DFT results

Within PET-OMAD-S (machine-learned potential), CdAs2 [I4_122] (remark: without LO-TO splitting) is found to have a highest-frequency Γ mode without LO–TO splitting of 247 cm⁻¹. CdHg3STe3 [Amm2] (+0.8% biaxial strain in the (001) plane) was studied in r2SCAN meta-GGA (remark: without LO-TO splitting), where its highest-frequency Γ mode without LO–TO splitting equals 211 cm⁻¹. Ga3Al3P2Sb4 [P3m1] (-0.75% uniaxial strain along [11-20]) was studied in r2SCAN meta-GGA (remark: without LO-TO splitting), where its highest-frequency Γ mode without LO–TO splitting equals 420 cm⁻¹. CeSH [P6_3/mmc] was studied in DFT (PBEsol) (remark: without LO-TO splitting), where its highest-frequency Γ mode without LO–TO splitting equals 1141 cm⁻¹. SnGe4C [I-4m2] (at 3 GPa) was studied in DFT-LDA (remark: without LO-TO splitting), where its highest-frequency Γ mode without LO–TO splitting equals 523 cm⁻¹. Within r2SCAN+rVV10, Ge2SSe2Te [P3m1] (remark: without LO-TO splitting) is found to have a highest-frequency Γ mode without LO–TO splitting of 329 cm⁻¹. Ti3Ir2CuGa2Al [Amm2] was studied in DFT (PBEsol) (remark: without LO-TO splitting), where its highest-frequency Γ mode without LO–TO splitting equals 350 cm⁻¹. SrTa2S5O [Cm] (-1% uniaxial strain along [001]) was studied in DFT (PBEsol) (remark: without LO-TO splitting), where its highest-frequency Γ mode without LO–TO splitting equals 554 cm⁻¹. PbHg2MgTe4 [I-4] was studied in DFT (PBEsol) (remark: without LO-TO splitting), where its highest-frequency Γ mode without LO–TO splitting equals 228 cm⁻¹. Within MACE-MPA-0 (machine-learned potential), MgBeZn2Te4 [R3m] (-1.6% biaxial strain in the (10-10) plane) (remark: without LO-TO splitting) is found to have a highest-frequency Γ mode without LO–TO splitting of 486 cm⁻¹. Within vdW-DF-cx, CaAg2Ga [R-3m] (remark: doubtful: it relaxed to a cell whose proportions differ from the given one's by over 8%; without LO-TO splitting) is found to have a highest-frequency Γ mode without LO–TO splitting of 234 cm⁻¹. Ga2S2Se [Imm2] was studied in DFT (PBEsol) (remark: without LO-TO splitting), where its highest-frequency Γ mode without LO–TO splitting equals 333 cm⁻¹.